the gas-phase reaction ZrCpBr3 → ZrCpBr2 + Br
functional: a collision-limit estimate on CCSD(T)//PBE0-D3(BJ)
remark: not checked against measurements
upper-limit estimate of log10(k∞ / s⁻¹) at T = 200 °C: -25.2
upper-limit estimate of log10(k∞ / s⁻¹) at T = 300 °C: -17.6
upper-limit estimate of log10(k∞ / s⁻¹) at T = 400 °C: -12.3

gas-phase reaction In(nPr)Cl2 → InCl2 + nPr
functional: a collision-limit estimate on r2SCAN-D4//PBE0-D3(BJ)
remark: not checked against measurements
upper-limit estimate of log10(k∞ / s⁻¹) at T = 200 °C: -5.2
upper-limit estimate of log10(k∞ / s⁻¹) at T = 300 °C: -0.9
upper-limit estimate of log10(k∞ / s⁻¹) at T = 400 °C: 2.2

gas-phase reaction ScCp2Me → ScCp2 + Me
functional: a collision-limit estimate on PBE0-D3(BJ)
remark: not checked against measurements
upper-limit estimate of log10(k∞ / s⁻¹) at T = 200 °C: -8.8
upper-limit estimate of log10(k∞ / s⁻¹) at T = 300 °C: -4.1
upper-limit estimate of log10(k∞ / s⁻¹) at T = 400 °C: -0.8

gas-phase reaction PbCl → Pb + Cl
functional: a collision-limit estimate on r2SCAN-D4//PBE0-D3(BJ)
remark: not checked against measurements; spin-orbit coupling is treated only roughly
upper-limit estimate of log10(k∞ / s⁻¹) at T = 200 °C: -20.9
upper-limit estimate of log10(k∞ / s⁻¹) at T = 300 °C: -14.8
upper-limit estimate of log10(k∞ / s⁻¹) at T = 400 °C: -10.5

gas-phase reaction YCl3(CO) → YCl3 + CO
functional: a collision-limit estimate on CCSD(T)//PBE0-D3(BJ)
remark: not checked against measurements
upper-limit estimate of log10(k∞ / s⁻¹) at T = 200 °C: 10.2
upper-limit estimate of log10(k∞ / s⁻¹) at T = 300 °C: 11.3
upper-limit estimate of log10(k∞ / s⁻¹) at T = 400 °C: 12.1

gas-phase reaction Ti(iBu)(NMe2)3 → Ti(NMe2)3 + iBu
functional: a collision-limit estimate on CCSD(T)//PBE0-D3(BJ)
remark: not checked against measurements
upper-limit estimate of log10(k∞ / s⁻¹) at T = 200 °C: -10.0
upper-limit estimate of log10(k∞ / s⁻¹) at T = 300 °C: -4.7
upper-limit estimate of log10(k∞ / s⁻¹) at T = 400 °C: -1.0

gas-phase reaction RuBr3 → RuBr2 + Br
functional: a collision-limit estimate on ωB97M-V//PBE0-D3(BJ)
remark: not checked against measurements; spin-orbit coupling is treated only roughly
upper-limit estimate of log10(k∞ / s⁻¹) at T = 200 °C: -4.1
upper-limit estimate of log10(k∞ / s⁻¹) at T = 300 °C: -0.7
upper-limit estimate of log10(k∞ / s⁻¹) at T = 400 °C: 1.7

the gas-phase reaction LaCp2(NEtMe) → LaCp2 + NEtMe
functional: a collision-limit estimate on ωB97M-V//PBE0-D3(BJ)
remark: not checked against measurements
upper-limit estimate of log10(k∞ / s⁻¹) at T = 200 °C: -19.0
upper-limit estimate of log10(k∞ / s⁻¹) at T = 300 °C: -12.3
upper-limit estimate of log10(k∞ / s⁻¹) at T = 400 °C: -7.7

gas-phase reaction GaH2(NEtMe) → GaH2 + NEtMe
functional: a collision-limit estimate on ωB97M-V//PBE0-D3(BJ)
remark: not checked against measurements
upper-limit estimate of log10(k∞ / s⁻¹) at T = 200 °C: -17.7
upper-limit estimate of log10(k∞ / s⁻¹) at T = 300 °C: -11.4
upper-limit estimate of log10(k∞ / s⁻¹) at T = 400 °C: -6.9

gas-phase reaction CoCp(cod) → Co(cod) + Cp, cod: 1,5-cyclooctadiene
functional: a collision-limit estimate on CCSD(T)//PBE0-D3(BJ)
remark: not checked against measurements; the program warned about an electronic state
upper-limit estimate of log10(k∞ / s⁻¹) at T = 200 °C: -32.8
upper-limit estimate of log10(k∞ / s⁻¹) at T = 300 °C: -23.4
upper-limit estimate of log10(k∞ / s⁻¹) at T = 400 °C: -16.9

the gas-phase reaction Cu(MeCp)2 → Cu(MeCp) + MeCp
functional: a collision-limit estimate on r2SCAN-D4//PBE0-D3(BJ)
remark: not checked against measurements
upper-limit estimate of log10(k∞ / s⁻¹) at T = 200 °C: -8.4
upper-limit estimate of log10(k∞ / s⁻¹) at T = 300 °C: -3.5
upper-limit estimate of log10(k∞ / s⁻¹) at T = 400 °C: -0.1

the gas-phase reaction RuCpCl(CO)2 → RuCl(CO)2 + Cp
functional: a collision-limit estimate on PBE0-D3(BJ)
remark: not checked against measurements
upper-limit estimate of log10(k∞ / s⁻¹) at T = 200 °C: -15.0
upper-limit estimate of log10(k∞ / s⁻¹) at T = 300 °C: -8.7
upper-limit estimate of log10(k∞ / s⁻¹) at T = 400 °C: -4.3

gas-phase reaction W(vinyl)Cl5 → WCl5 + vinyl
functional: a collision-limit estimate on CCSD(T)//PBE0-D3(BJ)
remark: not checked against measurements; spin-orbit coupling is treated only roughly
upper-limit estimate of log10(k∞ / s⁻¹) at T = 200 °C: 4.2
upper-limit estimate of log10(k∞ / s⁻¹) at T = 300 °C: 6.7
upper-limit estimate of log10(k∞ / s⁻¹) at T = 400 °C: 8.5

gas-phase reaction GeCl2(NMe2)2 → GeCl2(NMe2) + NMe2
functional: a collision-limit estimate on CCSD(T)//PBE0-D3(BJ)
remark: not checked against measurements
upper-limit estimate of log10(k∞ / s⁻¹) at T = 200 °C: -13.8
upper-limit estimate of log10(k∞ / s⁻¹) at T = 300 °C: -7.8
upper-limit estimate of log10(k∞ / s⁻¹) at T = 400 °C: -3.6

the gas-phase reaction SiMe3(CH2tBu) → SiMe3 + CH2tBu
functional: a collision-limit estimate on ωB97M(2)//PBE0-D3(BJ)
remark: not checked against measurements
upper-limit estimate of log10(k∞ / s⁻¹) at T = 200 °C: -21.0
upper-limit estimate of log10(k∞ / s⁻¹) at T = 300 °C: -13.8
upper-limit estimate of log10(k∞ / s⁻¹) at T = 400 °C: -8.7

the gas-phase reaction MoEt5 → MoEt4 + Et
functional: a collision-limit estimate on ωB97M-V//PBE0-D3(BJ)
remark: not checked against measurements
upper-limit estimate of log10(k∞ / s⁻¹) at T = 200 °C: 8.8
upper-limit estimate of log10(k∞ / s⁻¹) at T = 300 °C: 10.9
upper-limit estimate of log10(k∞ / s⁻¹) at T = 400 °C: 12.3

gas-phase reaction SiCl2(PMe3) → SiCl2 + PMe3
functional: a collision-limit estimate on r2SCAN-D4//PBE0-D3(BJ)
remark: not checked against measurements
upper-limit estimate of log10(k∞ / s⁻¹) at T = 200 °C: 4.9
upper-limit estimate of log10(k∞ / s⁻¹) at T = 300 °C: 7.2
upper-limit estimate of log10(k∞ / s⁻¹) at T = 400 °C: 8.8

gas-phase reaction GaHI2 → GaI2 + H
functional: a collision-limit estimate on r2SCAN-D4//PBE0-D3(BJ)
remark: not checked against measurements
upper-limit estimate of log10(k∞ / s⁻¹) at T = 200 °C: -15.2
upper-limit estimate of log10(k∞ / s⁻¹) at T = 300 °C: -9.6
upper-limit estimate of log10(k∞ / s⁻¹) at T = 400 °C: -5.7

gas-phase reaction NI3 → NI2 + I
functional: a collision-limit estimate on CCSD(T)//PBE0-D3(BJ)
remark: not checked against measurements
upper-limit estimate of log10(k∞ / s⁻¹) at T = 200 °C: 5.7
upper-limit estimate of log10(k∞ / s⁻¹) at T = 300 °C: 7.6
upper-limit estimate of log10(k∞ / s⁻¹) at T = 400 °C: 9.0

gas-phase reaction ZnMe(NEt2) → ZnMe + NEt2
functional: a collision-limit estimate on CCSD(T)//PBE0-D3(BJ)
remark: not checked against measurements
upper-limit estimate of log10(k∞ / s⁻¹) at T = 200 °C: -16.9
upper-limit estimate of log10(k∞ / s⁻¹) at T = 300 °C: -10.7
upper-limit estimate of log10(k∞ / s⁻¹) at T = 400 °C: -6.3

gas-phase reaction Zr(nPr)4 → Zr(nPr)3 + nPr
functional: a collision-limit estimate on ωB97M-V//PBE0-D3(BJ)
remark: not checked against measurements
upper-limit estimate of log10(k∞ / s⁻¹) at T = 200 °C: -12.7
upper-limit estimate of log10(k∞ / s⁻¹) at T = 300 °C: -6.9
upper-limit estimate of log10(k∞ / s⁻¹) at T = 400 °C: -2.9

gas-phase reaction Ru(CO)4(PMe3) → Ru(CO)3(PMe3) + CO
functional: a collision-limit estimate on ωB97M(2)//PBE0-D3(BJ)
remark: not checked against measurements
upper-limit estimate of log10(k∞ / s⁻¹) at T = 200 °C: 2.2
upper-limit estimate of log10(k∞ / s⁻¹) at T = 300 °C: 5.2
upper-limit estimate of log10(k∞ / s⁻¹) at T = 400 °C: 7.2

gas-phase reaction In(tfac) → In + tfac, tfac: trifluoroacetylacetonato
functional: a collision-limit estimate on PBE0-D3(BJ)
remark: not checked against measurements; spin-orbit coupling is treated only roughly
upper-limit estimate of log10(k∞ / s⁻¹) at T = 200 °C: -25.2
upper-limit estimate of log10(k∞ / s⁻¹) at T = 300 °C: -17.9
upper-limit estimate of log10(k∞ / s⁻¹) at T = 400 °C: -12.7

gas-phase reaction B(tBu)Cl2 → BCl2 + tBu
functional: a collision-limit estimate on PBE0-D3(BJ)
remark: not checked against measurements
upper-limit estimate of log10(k∞ / s⁻¹) at T = 200 °C: -22.1
upper-limit estimate of log10(k∞ / s⁻¹) at T = 300 °C: -14.8
upper-limit estimate of log10(k∞ / s⁻¹) at T = 400 °C: -9.7

gas-phase reaction SiMe3(OAc) → SiMe3 + OAc
functional: a collision-limit estimate on ωB97M(2)//PBE0-D3(BJ)
remark: not checked against measurements
upper-limit estimate of log10(k∞ / s⁻¹) at T = 200 °C: -37.4
upper-limit estimate of log10(k∞ / s⁻¹) at T = 300 °C: -27.5
upper-limit estimate of log10(k∞ / s⁻¹) at T = 400 °C: -20.5

gas-phase reaction WHF5 → WF5 + H
functional: a collision-limit estimate on PBE0-D3(BJ)
remark: not checked against measurements
upper-limit estimate of log10(k∞ / s⁻¹) at T = 200 °C: -4.7
upper-limit estimate of log10(k∞ / s⁻¹) at T = 300 °C: -0.8
upper-limit estimate of log10(k∞ / s⁻¹) at T = 400 °C: 1.9

the gas-phase reaction ZnMe(OtBu) → Zn(OtBu) + Me
functional: a collision-limit estimate on ωB97M(2)//PBE0-D3(BJ)
remark: not checked against measurements
upper-limit estimate of log10(k∞ / s⁻¹) at T = 200 °C: -17.7
upper-limit estimate of log10(k∞ / s⁻¹) at T = 300 °C: -11.5
upper-limit estimate of log10(k∞ / s⁻¹) at T = 400 °C: -7.2

gas-phase reaction Sc(NH2)3 → Sc(NH2)2 + NH2
functional: a collision-limit estimate on CCSD(T)//PBE0-D3(BJ)
remark: not checked against measurements
upper-limit estimate of log10(k∞ / s⁻¹) at T = 200 °C: -29.1
upper-limit estimate of log10(k∞ / s⁻¹) at T = 300 °C: -20.9
upper-limit estimate of log10(k∞ / s⁻¹) at T = 400 °C: -15.1

gas-phase reaction BBr2 → BBr + Br
functional: a collision-limit estimate on r2SCAN-D4//PBE0-D3(BJ)
remark: not checked against measurements
upper-limit estimate of log10(k∞ / s⁻¹) at T = 200 °C: -19.1
upper-limit estimate of log10(k∞ / s⁻¹) at T = 300 °C: -13.1
upper-limit estimate of log10(k∞ / s⁻¹) at T = 400 °C: -8.9

the gas-phase reaction BMe2(StBu) → BMe2 + StBu
functional: a collision-limit estimate on ωB97M-V//PBE0-D3(BJ)
remark: not checked against measurements
upper-limit estimate of log10(k∞ / s⁻¹) at T = 200 °C: -29.1
upper-limit estimate of log10(k∞ / s⁻¹) at T = 300 °C: -20.5
upper-limit estimate of log10(k∞ / s⁻¹) at T = 400 °C: -14.6

gas-phase reaction Zn(acnac)2 → Zn(acnac) + acnac, acnac: 4-methylamino-3-penten-2-onato
functional: a collision-limit estimate on PBE0-D3(BJ)
remark: not checked against measurements
upper-limit estimate of log10(k∞ / s⁻¹) at T = 200 °C: -22.7
upper-limit estimate of log10(k∞ / s⁻¹) at T = 300 °C: -15.0
upper-limit estimate of log10(k∞ / s⁻¹) at T = 400 °C: -9.7

the gas-phase reaction NbI5 → NbI4 + I
functional: a collision-limit estimate on PBE0-D3(BJ)
remark: not checked against measurements
upper-limit estimate of log10(k∞ / s⁻¹) at T = 200 °C: 2.3
upper-limit estimate of log10(k∞ / s⁻¹) at T = 300 °C: 4.9
upper-limit estimate of log10(k∞ / s⁻¹) at T = 400 °C: 6.6